DFT results

When a peroxide O-O dimer (self-trapped holes, defect charge +2) in amorphous In-Ga-O (2:1 In:Ga) (charge +2, as a peroxide ion, with O bonded to Ga at 1.90 Å, Ga at 1.99 Å, and O bonded to In at 2.26 Å, In at 2.34 Å) is calculated with r2SCAN (remark: a learned potential made the glass), the length of the O-O bond is 1.490 angstrom, the highest harmonic wavenumber of the defect with the host atoms frozen is 858 cm-1 and the average Bader effective charge of the O in question is -0.72 e.
When N-doped SiGe (F-43m, 7.3×10²⁰ cm⁻³, 3.12% of Ge sites substituted) (ordered alloy phase, neutral dopant superlattice, r2SCAN cell parameters of the undoped host, 3m symmetry at the dopant, SOC excluded) is calculated with r2SCAN (remark: not checked against measurements; one dopant per cell can't show mixed charge states), the host-band free-carrier density normalised to the dopant density is 0.00.